Task: estimate the r2SCAN meta-GGA result for orthorhombic GeS4Sc6Si in Pmmn, orthorhombic (2 + 2 superlattice).
Answer: mean Si–neighbor distance (6 nearest neighbors) 2.647 Å